Simulation summary

With QSGW, we obtain for RbSbO$_3$ [Cmmm, #65] a minimum vertical gap E$_g$,dir in qsGW of 4.08 eV. Calculations on wurtzite LiCl with HSE06 yield a calculated band-gap energy of 7.35 eV. Experiment gives LiCl (rock salt, Fm-3m) a band gap of 9.4 eV (mostly low-temperature values). Calculations on α-MoCl$_3$ [C2/m, #12] with r2SCAN+U+rVV10 yield a density ρ of 3.45 g/cc and a signed distance to the hull of all other phases (positive above) of -314 meV per atom. When MoCl3 (C2/m) is measured, the density is 3.74 g/cm³ (α). Calculations on CoNi5Ga [Cm] (double counting: fixed, kelvin: 600) with PBEsol+DMFT at 600 K with a fixed double counting, paramagnetic yield a DMFT-calculated electronic gap of the paramagnet of 0.0 eV, a m*/m$_{band}$ (DMFT) of 2.2, a γ$_{DMFT}$ per f.u. of 95.9 mJ/(mol K²), a largest long-lived local moment of the paramagnet along a single axis from dynamical mean-field theory of 1.1 Bohr magnetons and a maximum instantaneous local moment along a single axis (DMFT) of 1.69 Bohr magnetons. Calculations on AgRhLi$_2$ [Fm-3m, #225] with r2SCAN yield a magnetic moment per atom of 0.00 μB/atom. With r2SCAN+U, we obtain for PdNiK$_2$F$_6$ [P4/m, #83] a density ρ of 4.20 g/cc and a signed distance to the hull of all other phases (positive above) of 12 meV per atom. With r2SCAN, we obtain for Bi2Mn2Se5 [P-3m1] a largest atom-resolved magnetic moment of 4.43 Bohr magnetons, a magnetic polarization J of 0.00 T and a min(E$_{non}$-FM) − E$_{FM}$ of -25 meV per magnetic atom. With HSE06, we obtain for TiBa$_2$O$_4$ [Cmcm, #63] a calculated minimum direct band gap of 3.84 eV. Calculations on IrRhGdSi$_2$ [P4/nmm, #129] with r2SCAN yield a largest atom-resolved magnetic moment of 7.13 Bohr magnetons, a magnetic polarization J of 0.00 T, an unsigned degree of spin polarisation at E$_F$ of 0.0 % and a min(E$_{non}$-FM) − E$_{FM}$ of -31 meV per magnetic atom. With DD-r2SCANH, we obtain for Na$_2$H$_2$S$_3$O$_{10}$F$_2$ [P2$_1$2$_1$2, #18] a minimum direct energy gap less the fundamental gap with the dielectric-dependent hybrid DD-r²SCANH of 0.00 eV. With HSE06, we obtain for Ba2ZrGeO6 [Fm-3m] a formation energy of -2.84 eV/atom. Calculations on InPb$_2$CsO$_6$ [C2/m, #12] with HSE06 yield a calculated minimum direct band gap of 2.95 eV.